Computed values

Q: What does PBE0-D3(BJ)//ωB97X-D3(BJ) give for the gas-phase dissociation AsMe2Ph → AsMe2 + Ph (remark: not checked against measurements)?
A: The bond strength (BDE, 0 K) is 3.13 eV.

Task: estimate the PBE0-D3(BJ)//ωB97X-D3(BJ) result for the gas-phase dissociation Fe(C2H4)(CO)4 → Fe(C2H4)(CO)3 + CO (remark: not checked against measurements; the double hybrid and the other functionals disagree; a ground state's spin is unsure).
Answer: bond strength (BDE, 0 K) 1.41 eV

Task: estimate the CCSD(T)//ωB97X-D3(BJ) result for gas-phase MoH2Cl3 fragmenting into MoHCl3 and atomic hydrogen (remark: not checked against measurements).
Answer: bond strength (BDE, 0 K) 1.92 eV

Task: estimate the PBE0-D3(BJ)//ωB97X-D3(BJ) result for the dissociation of gaseous Co(CO) into Co and CO (remark: not checked against measurements).
Answer: bond strength (BDE, 0 K) 1.08 eV

Task: estimate the B2GP-PLYP-D3(BJ)//ωB97X-D3(BJ) result for the gas-phase dissociation Ga(CH2SiMe3)Cl2 → GaCl2 + CH2SiMe3 (remark: not checked against measurements).
Answer: bond strength (BDE, 0 K) 3.32 eV

Task: estimate the ωB97M-V//ωB97X-D3(BJ) result for the gas-phase dissociation HfEtCl3 → HfCl3 + C2H5 (remark: not checked against measurements).
Answer: bond strength (BDE, 0 K) 3.20 eV

Task: estimate the ωB97M-V//ωB97X-D3(BJ) result for the gas-phase dissociation SiMe2(NHtBu) → SiMe2 + NHtBu (remark: not checked against measurements).
Answer: bond strength (BDE, 0 K) 3.06 eV

Task: estimate the r²SCAN-D4//ωB97X-D3(BJ) result for the gas-phase dissociation SbHMe2 → SbHMe + CH3 (remark: not checked against measurements).
Answer: bond strength (BDE, 0 K) 2.24 eV

Q: What does r²SCAN-D4//ωB97X-D3(BJ) give for the gas-phase dissociation TaCl5(NHMe2) → TaCl5 + HNMe2 (remark: not checked against measurements)?
A: The bond strength (BDE, 0 K) is 1.27 eV.

Q: What does PBE0-D3(BJ)//ωB97X-D3(BJ) give for the gas-phase dissociation FeF2(CO)4 → FeF(CO)4 + F (remark: not checked against measurements; the double hybrid and the other functionals disagree; a ground state's spin is unsure)?
A: The bond strength (BDE, 0 K) is 3.09 eV.

Q: What does ωB97M-V//ωB97X-D3(BJ) give for the gas-phase dissociation Rh(allyl)(CO)3 → Rh(allyl)(CO)2 + CO (remark: not checked against measurements)?
A: The bond strength (BDE, 0 K) is 0.31 eV.

Q: What does ωB97M-V//ωB97X-D3(BJ) give for the gas-phase dissociation SiH2MeCl → SiHMeCl + H (remark: not checked against measurements)?
A: The bond strength (BDE, 0 K) is 3.96 eV.

Q: What does ωB97M-V//ωB97X-D3(BJ) give for the gas-phase dissociation SbCl → Sb + Cl (remark: not checked against measurements)?
A: The bond strength (BDE, 0 K) is 3.16 eV.

Task: estimate the B2GP-PLYP-D3(BJ)//ωB97X-D3(BJ) result for the Sb(CF3) + CF3 dissociation channel of the isolated Sb(CF3)2 molecule (remark: not checked against measurements).
Answer: bond strength (BDE, 0 K) 2.09 eV

Q: What does ωB97M-V//ωB97X-D3(BJ) give for the gas-phase dissociation TiCl(OMe) → TiCl + OCH3 (remark: not checked against measurements; unsure, as CCSD(T) disagrees)?
A: The bond strength (BDE, 0 K) is 4.74 eV.

Task: estimate the ωB97M-V//ωB97X-D3(BJ) result for the gas-phase dissociation ZrMeCl2 → ZrCl2 + CH3 (remark: not checked against measurements).
Answer: bond strength (BDE, 0 K) 3.17 eV

Task: estimate the B2GP-PLYP-D3(BJ)//ωB97X-D3(BJ) result for the reaction ClF(g) → Cl(g) + F(g) (remark: not checked against measurements).
Answer: bond strength (BDE, 0 K) 2.43 eV

Q: What does B2GP-PLYP-D3(BJ)//ωB97X-D3(BJ) give for the gas-phase dissociation RuCpCl(CO)2 → RuCp(CO)2 + Cl (remark: not checked against measurements)?
A: The bond strength (BDE, 0 K) is 3.34 eV.

Task: estimate the B2GP-PLYP-D3(BJ)//ωB97X-D3(BJ) result for the reaction PbCl(g) → Pb(g) + Cl(g) (remark: not checked against measurements; an atom's spin-orbit lowering may be too small).
Answer: bond strength (BDE, 0 K) 3.29 eV

Q: What does ωB97M-V//ωB97X-D3(BJ) give for gas-phase WClBr fragmenting into WCl and atomic bromine (remark: not checked against measurements; a ground state's spin is unsure)?
A: The bond strength (BDE, 0 K) is 3.85 eV.

Q: What does CCSD(T)//ωB97X-D3(BJ) give for gas-phase RuO2Br2 fragmenting into RuOBr2 and atomic oxygen (remark: not checked against measurements; some of this molecule's thresholds have a large triples correction; a ground state's spin is unsure; spin-contaminated)?
A: The bond strength (BDE, 0 K) is 4.06 eV.

Q: What does PBE0-D3(BJ)//ωB97X-D3(BJ) give for the gas-phase dissociation SnF3 → SnF2 + F (remark: not checked against measurements)?
A: The bond strength (BDE, 0 K) is 2.56 eV.

Task: estimate the ωB97M-V//ωB97X-D3(BJ) result for gas-phase TiCl3(NH2) fragmenting into TiCl2(NH2) and atomic chlorine (remark: not checked against measurements).
Answer: bond strength (BDE, 0 K) 3.80 eV

Task: estimate the PBE0-D3(BJ)//ωB97X-D3(BJ) result for the gas-phase dissociation SiCl2(OSiMe3) → SiCl(OSiMe3) + Cl (remark: not checked against measurements).
Answer: bond strength (BDE, 0 K) 2.95 eV